{"compound": "MgAu2Al", "space_group": "P4/mmm", "method": "r2SCAN+SOC", "density of electronic states g(E) within roughly 0.2 eV on either side of the Fermi level [states/eV per atom]": 0.239, "⟨vF⟩ [10⁵ m/s]": 11.48}
{"compound": "C3BrN", "space_group": "P21/m", "system": "at 3 GPa", "method": "r2SCAN+D3(BJ)", "calculated Eg^dir [eV]": 3.407}